{"compound": "TeSe₂", "space_group": "C2", "system": "uniaxial [010] strain of +0.8%", "method": "r2SCAN+D3(BJ)", "remark": "without LO-TO splitting", "maximum zone-center phonon frequency (no LO-TO splitting) [cm-1]": 198}
{"compound": "PbHgF₆", "space_group": "R3̄", "method": "r²SCAN", "lowest optical phonon frequency at Γ (imaginary shown as negative) [cm-1]": 67.30, "mean electronic dielectric constant ε∞": 2.862, "directionally averaged long-wavelength refractive index": 1.692}
{"compound": "Ni₃RbCs₂H₉", "space_group": "R3̄m", "method": "GGA-PBEsol", "remark": "without LO-TO splitting", "maximum zone-center phonon frequency (no LO-TO splitting) [cm-1]": 1495}
{"compound": "ordered Mg₀.₄Cd₀.₂Zn₀.₄Se", "space_group": "R3m", "system": "(0001)-plane biaxial strain: +0.5%", "method": "rVV10", "calculated smallest direct gap [eV]": 0.925}
{"compound": "Pb4SSe2Te", "space_group": "P2/m", "system": "+0.8% biaxial strain in the (001) plane", "method": "GGA-PBEsol", "remark": "without LO-TO splitting", "maximum zone-center phonon frequency (no LO-TO splitting) [cm-1]": 162}
{"compound": "Cu₃Pt₂Sr", "space_group": "P6/mmm", "method": "r2SCAN+SOC", "cell volume per atom [Å³ per atom]": 16.9}
{"compound": "MoBaF₆", "space_group": "R3̄m", "method": "r²SCAN", "remark": "doubtful: the run may have ended in a false, metastable or unconverged electronic or spin state", "lowest optical phonon frequency at Γ (imaginary shown as negative) [cm-1]": -914.9}
{"compound": "ordered Ga₀.₇₅Al₀.₂₅P", "space_group": "Pm", "method": "HSE", "formation energy from the elements [eV/atom]": -0.56}